At the GFN1-xTB (tight binding) level, Pb$_{3}$HgTe$_{4}$ in C2/c (42% unlike-species pairs, P1 ordering) shows a polycrystalline shear wave velocity of 2.086 km s⁻¹ and a Debye temperature Θ$_{D}$ from the average sound velocity of 224.5 K.

At the DFT-r2SCAN level, MnFe2Al in P4/mmm (remark: doubtful) shows a c$_{44}$ of 95.80 GPa, a M$_{orb}$ for the most magnetic atomic species of 0.008 μ_B and a Hill-averaged Poisson ratio of 0.363.

At the GW (G0W0 from r2SCAN) level, C$_{6}$H$_{8}$B$_{2}$O$_{4}$ in P$\bar{1}$ (biaxially strained by -1.2% in the (010) plane) shows a calculated E$_{g}$^dir of 5.908 eV.

At the MACE-MPA-0 (machine-learned potential) level, MgY in Pm$\bar{3}$m (in the MgLa lattice) shows a polycrystalline P-wave velocity of 4.367 km s⁻¹, a polycrystalline shear wave velocity of 2.704 km s⁻¹ and a Debye temperature Θ$_{D}$ from the average sound velocity of 282.1 K.